{"compound": "AgBC4N4", "space_group": "P-43m", "method": "r²SCAN", "volume [Å³ per atom]": 18.9}
{"compound": "Cs2PtTeO6", "space_group": "P-3m1", "method": "HSE06", "volume [Å³ per atom]": 19.8}